Computed values

crystal; case; functional; remark; result
amorphous 5:1:6 indium-gallium-zinc oxide; "O atom (bonded to 1 In, 1 Ga and 2 Zn; to 1 In and 3 Zn without the defect; 3.43 Å from the defect) at an O vacancy (charge 0; the missing O was bonded to 4 Zn; nearest metals Zn at 1.6 Å, Zn at 1.6 Å, Zn at 1.7 Å, Zn at 2.1 Å and Ga at 3.5 Å)"; DFT-r2SCAN; "such values missed their lab check; a learned potential made the glass"; "quadrupole coupling C_Q of ¹⁷O 2.52 MHz; field-gradient asymmetry η 0.69"
a-In-Zn-O (cation ratio In:Zn = 1:2); O atom (bonded to 3 In at 2.07 to 2.19 Å), defect-free, quenched sample 6; DFT-r2SCAN; "such values missed their lab check; a learned potential made the glass"; "quadrupole coupling C_Q of ¹⁷O 4.61 MHz; field-gradient asymmetry η 0.32"
amorphous In-Zn oxide (In:Zn = 1:1); "O atom (bonded to 2 In and 2 Zn; 2.83 Å from the defect) at an O vacancy holding one H (charge +1; as H on metal; the missing O was bonded to 1 In and 2 Zn; nearest metals Zn at 1.8 Å, Zn at 1.9 Å, In at 2.4 Å, In at 3.4 Å and Zn at 3.5 Å)"; DFT-r2SCAN; "such values missed their lab check; a learned potential made the glass"; "quadrupole coupling C_Q of ¹⁷O -2.17 MHz; field-gradient asymmetry η 0.75"
amorphous In-Ga oxide (In:Ga = 1:2); "O atom (neighbours Ga at 1.88 Å (which has 4 O), Ga at 1.93 Å (4 O), In at 2.15 Å (5 O); 2.35 Å from the defect) at interstitial H (charge -1; as H on metal; nearest metals Ga at 1.6 Å, Ga at 1.8 Å, Ga at 2.9 Å, Ga at 3.1 Å and In at 3.2 Å)"; HSE06 on r2SCAN geometries; "such values missed their lab check; a learned potential made the glass; usually not the lowest form at this charge; includes a lasting rearrangement of the glass"; "quadrupole coupling C_Q of ¹⁷O 4.18 MHz; field-gradient asymmetry η 0.46"
a-Ga-Zn-O (cation ratio Ga:Zn = 2:1); "O atom (neighbours Ga at 1.80 Å (which has 4 O), Ga at 1.83 Å (4 O), Zn at 2.22 Å (5 O); 3.14 Å from the defect) at an O vacancy holding one H (charge +1; as H on metal; the missing O was bonded to 3 Ga; nearest metals Ga at 1.8 Å, Ga at 1.9 Å, Ga at 2.8 Å, Ga at 3.5 Å and Ga at 3.7 Å)"; DFT-r2SCAN; "such values missed their lab check; a learned potential made the glass; includes a lasting rearrangement of the glass; the sign means little, as η is near 1"; "quadrupole coupling C_Q of ¹⁷O -5.29 MHz; field-gradient asymmetry η 0.89"
amorphous InGaZnO4; "O atom (bonded to 2 In and 2 Zn; 1.89 Å from the defect) at an O vacancy (charge +2; the missing O was bonded to 1 In, 1 Ga and 2 Zn; nearest metals Zn at 1.9 Å, Ga at 2.0 Å, Zn at 2.4 Å, In at 2.5 Å and Ga at 3.2 Å)"; HSE06 on r2SCAN geometries; "such values missed their lab check; a learned potential made the glass"; quadrupole coupling C_Q of ¹⁷O -2.98 MHz
a-Ga-Zn-O (cation ratio Ga:Zn = 1:1); "O atom (bonded to 1 Ga and 2 Zn; 3.32 Å from the defect) at an O vacancy holding one H (charge -1; as H on metal; the missing O was bonded to 1 Ga and 3 Zn; nearest metals Ga at 1.8 Å, Zn at 2.6 Å, Zn at 2.6 Å, Zn at 2.7 Å and Ga at 2.8 Å)"; DFT-r2SCAN; "such values missed their lab check; a learned potential made the glass; metals trap two of the electrons; includes a lasting rearrangement of the glass"; "quadrupole coupling C_Q of ¹⁷O 4.90 MHz; field-gradient asymmetry η 0.43"
amorphous In-Ga-Zn oxide (In:Ga:Zn = 1:4:1); "O atom (bonded to 1 In and 2 Ga; 3.87 Å from the defect) at an O vacancy (charge 0; the missing O was bonded to 1 In and 2 Ga; nearest metals Ga at 1.8 Å, In at 1.8 Å, Ga at 2.6 Å, Ga at 3.3 Å and Ga at 3.3 Å)"; HSE06 on r2SCAN geometries; "such values missed their lab check; a learned potential made the glass"; quadrupole coupling C_Q of ¹⁷O 6.03 MHz
Ga2O3 in the amorphous phase; "O atom (bonded to 3 Ga; to 4 Ga without the defect; 1.76 Å from the defect) at interstitial H (charge -1; as a hydroxyl; nearest metals Ga at 2.3 Å, Ga at 2.3 Å, Ga at 2.4 Å, Ga at 2.5 Å and Ga at 2.9 Å)"; DFT-r2SCAN; "such values missed their lab check; a learned potential made the glass; metals trap two of the electrons; includes a lasting rearrangement of the glass"; "quadrupole coupling C_Q of ¹⁷O 4.58 MHz; field-gradient asymmetry η 0.89"
amorphous 2:3:1 indium-gallium-zinc oxide; "O atom (bonded to 2 In and 1 Ga; 3.63 Å from the defect) at an O vacancy with one H 2.5 Å away (charge -1; as H on metal; the missing O was bonded to 2 In, 1 Ga and 1 Zn; the metals nearest to the vacant site are In at 1.6 Å, Ga at 1.7 Å, Zn at 2.3 Å, In at 2.6 Å and In at 3.5 Å)"; DFT-r2SCAN; "such values missed their lab check; a learned potential made the glass; metals trap two of the electrons, and in HSE06 such forms are almost never as stable as charge +1"; "quadrupole coupling C_Q of ¹⁷O 5.61 MHz; field-gradient asymmetry η 0.46"
amorphous 2:1:1 indium-gallium-zinc oxide; "O atom (bonded to 2 In, 1 Ga and 1 Zn; 2.75 Å from the defect) at an O vacancy holding one H (charge -1; as H on metal; the missing O was bonded to 1 In, 2 Ga and 1 Zn; nearest metals Ga at 1.6 Å, Ga at 1.6 Å, Zn at 2.1 Å, In at 2.1 Å and In at 3.7 Å)"; DFT-r2SCAN; "such values missed their lab check; a learned potential made the glass; it may ionize in a larger cell; metals trap two of the electrons, and in HSE06 such forms are almost never as stable as charge +1"; "quadrupole coupling C_Q of ¹⁷O 2.45 MHz; field-gradient asymmetry η 0.86"
amorphous 2:1:2 indium-gallium-zinc oxide; "O atom (neighbours Ga at 1.90 Å (which has 4 O), Zn at 2.07 Å (5 O), In at 2.08 Å (4 O), Zn at 2.08 Å (3 O); 2.57 Å from the defect) at interstitial H (charge -1; as H on metal; nearest metals Zn at 1.6 Å, In at 2.1 Å, In at 2.6 Å, In at 3.0 Å and In at 3.4 Å)"; HSE06 on r2SCAN geometries; "such values missed their lab check; a learned potential made the glass; usually not the lowest form at this charge"; "quadrupole coupling C_Q of ¹⁷O 2.68 MHz; field-gradient asymmetry η 0.81"
a-In-Ga-O (cation ratio In:Ga = 1:5); "O atom (bonded to 3 Ga; 2.49 Å from the defect) at interstitial H (charge -1; as a hydroxyl; nearest metals Ga at 2.6 Å, Ga at 2.6 Å, Ga at 2.7 Å, Ga at 2.8 Å and Ga at 3.0 Å)"; LAK on r2SCAN geometries; "such values missed their lab check; a learned potential made the glass; metals trap two of the electrons, and in HSE06 such forms are almost never as stable as charge +1; includes a lasting rearrangement of the glass"; quadrupole coupling C_Q of ¹⁷O 3.92 MHz
amorphous 3:2:1 indium-gallium-zinc oxide; O atom (bonded to 3 In at 2.01 to 2.16 Å), defect-free, quenched sample 8; HSE06 on r2SCAN geometries; "such values missed their lab check; a learned potential made the glass"; quadrupole coupling C_Q of ¹⁷O 4.61 MHz
amorphous 1:2:1 indium-gallium-zinc oxide; O atom (bonded to 2 In and 2 Ga at 1.88 to 2.59 Å), defect-free, quenched sample 8; DFT-r2SCAN; "such values missed their lab check; a learned potential made the glass; the sign means little, as η is near 1"; "quadrupole coupling C_Q of ¹⁷O 3.33 MHz; field-gradient asymmetry η 0.99"
a-Ga-Zn-O (cation ratio Ga:Zn = 5:1); "O atom (bonded to 3 Ga; to 3 Ga and 1 Zn without the defect; 2.89 Å from the defect) at an O vacancy (charge 0; the missing O was bonded to 3 Ga; nearest metals Ga at 1.6 Å, Ga at 1.7 Å, Ga at 2.1 Å, Zn at 2.8 Å and Ga at 3.0 Å)"; HSE06 on r2SCAN geometries; "such values missed their lab check; a learned potential made the glass"; quadrupole coupling C_Q of ¹⁷O 4.62 MHz
amorphous In-Ga-Zn oxide (In:Ga:Zn = 3:1:2); "O atom (bonded to 4 In; 3.78 Å from the defect) at interstitial H (charge +1; as a hydroxyl; nearest metals Ga at 2.3 Å, In at 2.7 Å, In at 2.7 Å, In at 2.9 Å and In at 2.9 Å)"; LAK on r2SCAN geometries; "such values missed their lab check; a learned potential made the glass; includes a lasting rearrangement of the glass"; quadrupole coupling C_Q of ¹⁷O 2.51 MHz
a-In-Zn-O (cation ratio In:Zn = 2:1); O atom (bonded to 3 In and 1 Zn at 2.10 to 2.23 Å), defect-free, quenched sample 3; HSE06 on r2SCAN geometries; "such values missed their lab check; a learned potential made the glass"; quadrupole coupling C_Q of ¹⁷O -2.36 MHz
amorphous In-Ga-Zn oxide (In:Ga:Zn = 1:1:2); "O atom (bonded to 2 In, 1 Ga and 1 Zn; 2.46 Å from the defect) at an O vacancy (charge 0; the missing O was bonded to 1 In, 1 Ga and 2 Zn; nearest metals Zn at 1.8 Å, In at 1.9 Å, Zn at 1.9 Å, Ga at 2.5 Å and Zn at 3.4 Å)"; LAK on r2SCAN geometries; "such values missed their lab check; a learned potential made the glass; the sign means little, as η is near 1"; quadrupole coupling C_Q of ¹⁷O 3.08 MHz
a-Ga-Zn-O (cation ratio Ga:Zn = 1:2); O atom (bonded to 2 Ga and 1 Zn at 1.81 to 1.96 Å), defect-free, quenched sample 3; DFT-r2SCAN; "such values missed their lab check; a learned potential made the glass"; "quadrupole coupling C_Q of ¹⁷O 5.78 MHz; field-gradient asymmetry η 0.25"
amorphous 10:1:1 indium-gallium-zinc oxide; "O atom (bonded to 2 In and 1 Ga; 3.55 Å from the defect) at an O vacancy holding one H (charge +1; as H on metal; the missing O was bonded to 1 In, 1 Ga and 1 Zn; nearest metals Ga at 1.8 Å, Zn at 2.0 Å, In at 2.2 Å, In at 3.3 Å and In at 3.7 Å)"; HSE06 on r2SCAN geometries; "such values missed their lab check; a learned potential made the glass; the structure isn't a minimum in HSE06; the sign means little, as η is near 1"; quadrupole coupling C_Q of ¹⁷O 3.93 MHz
amorphous 3:1:1 indium-gallium-zinc oxide; "O atom (bonded to 4 In; 3.91 Å from the defect) at interstitial H (charge -1; as H on metal; nearest metals In at 1.8 Å, In at 2.2 Å, In at 2.8 Å, Ga at 3.6 Å and In at 3.6 Å)"; DFT-r2SCAN; "such values missed their lab check; a learned potential made the glass; the structure isn't a minimum in HSE06; usually not the lowest form at this charge; includes a lasting rearrangement of the glass"; "quadrupole coupling C_Q of ¹⁷O 3.24 MHz; field-gradient asymmetry η 0.14"
amorphous 2:1:3 indium-gallium-zinc oxide; "O atom (bonded to 4 Zn; 2.46 Å from the defect) at an O vacancy holding one H (charge -1; as H on metal; the missing O was bonded to 2 In and 2 Zn; nearest metals In at 1.4 Å, In at 2.3 Å, Zn at 2.4 Å, Zn at 3.1 Å and Zn at 3.1 Å)"; DFT-r2SCAN; "such values missed their lab check; a learned potential made the glass; it may ionize in a larger cell; metals trap two of the electrons, and in HSE06 such forms are almost never as stable as charge +1"; "quadrupole coupling C_Q of ¹⁷O 2.85 MHz; field-gradient asymmetry η 0.23"
a-In-Zn-O (cation ratio In:Zn = 1:5); "O atom (bonded to 1 In and 3 Zn; 3.43 Å from the defect) at an O vacancy holding one H (charge +1; as H on metal; the missing O was bonded to 2 In and 1 Zn; nearest metals Zn at 2.0 Å, In at 2.1 Å, In at 2.5 Å, Zn at 2.8 Å and Zn at 3.2 Å)"; HSE06 on r2SCAN geometries; "such values missed their lab check; a learned potential made the glass"; quadrupole coupling C_Q of ¹⁷O -3.00 MHz
a-Ga-Zn-O (cation ratio Ga:Zn = 1:5); "O atom (bonded to 3 Zn; 3.16 Å from the defect) at interstitial H (charge -1; as a hydroxyl; nearest metals Ga at 2.4 Å, Zn at 2.6 Å, Zn at 2.7 Å, Zn at 2.8 Å and Zn at 2.8 Å)"; HSE06 on r2SCAN geometries; "such values missed their lab check; a learned potential made the glass; metals trap two of the electrons, and in HSE06 such forms are almost never as stable as charge +1; includes a lasting rearrangement of the glass"; quadrupole coupling C_Q of ¹⁷O 4.13 MHz
a-In-Zn-O (cation ratio In:Zn = 5:1); "O atom (bonded to 3 In and 1 Zn; to 2 In and 2 Zn without the defect; 3.41 Å from the defect) at interstitial H (charge -1; as a hydroxyl; nearest metals Zn at 2.3 Å, Zn at 2.6 Å, In at 2.7 Å, In at 2.7 Å and In at 3.0 Å)"; LAK on r2SCAN geometries; "such values missed their lab check; a learned potential made the glass; it may ionize in a larger cell; metals trap two of the electrons, and in HSE06 such forms are almost never as stable as charge +1; includes a lasting rearrangement of the glass"; quadrupole coupling C_Q of ¹⁷O 3.30 MHz
In2O3 in the amorphous phase; "O atom (bonded to 4 In; 3.61 Å from the defect) at interstitial H (charge +1; as a hydroxyl; nearest metals In at 2.4 Å, In at 2.7 Å, In at 2.8 Å, In at 2.9 Å and In at 3.7 Å)"; DFT-r2SCAN; "such values missed their lab check; a learned potential made the glass; the sign means little, as η is near 1"; "quadrupole coupling C_Q of ¹⁷O 1.57 MHz; field-gradient asymmetry η 0.91"
amorphous In-Ga-Zn oxide (In:Ga:Zn = 1:3:6); "O atom (bonded to 1 In, 1 Ga and 1 Zn; 3.16 Å from the defect) at an O vacancy (charge 0; the missing O was bonded to 4 Zn; nearest metals Zn at 1.6 Å, Zn at 1.8 Å, Zn at 1.9 Å, Zn at 2.6 Å and Ga at 3.5 Å)"; DFT-r2SCAN; "such values missed their lab check; a learned potential made the glass"; "quadrupole coupling C_Q of ¹⁷O 5.57 MHz; field-gradient asymmetry η 0.39"